First-principles data

| crystal | space group | system | method | remark | computed band gap [eV] |
|---|---|---|---|---|---|
| GaAlSb2 | P3m1 | -4.5% biaxial strain in the (11-20) plane, other dimensions held | DFT (PBE) | doubtful: the gap is so narrow that the bands may be crossed or inverted | 0.12 |
| Zn3GeO4 | R3m, #160 | biaxially strained by -0.5% in the (0001) plane | r2SCAN+rVV10 | - | 0.62 |
| LaSc3N4 | Cmmm, #65 | - | DFT (PBE) | - | 0.00 |
| RbLiTa2O6 | Amm2 | - | TPSS | - | 2.67 |
| ordered Hg0.5Zn0.5Se | P2, #3 | - | r2SCAN meta-GGA | - | 0.34 |
| Ca2Bi2O5 | P21/c | - | DFT (PBEsol) | - | 1.74 |
| Fe3C2Ge | P63/mmc, #194 | fixed Ti3C2Ge cell | DFT (PBEsol) | - | 0.00 |
| BeSiCO | Pm | - | AM05 | - | 0.00 |